Simulation summary

Within MACE-MPA-0 (machine-learned potential), the (110) face of ordered Mg0.5Cd0.5Te [I-42d] (6.9 Å thin film) is found to have a specific surface energy of 0.24 J/m².
Within DFT-PBEsol, the (010) surface of Si5C2Ge3 [Cm] (7.1 Å film) is found to have a specific surface energy of 0.94 J/m².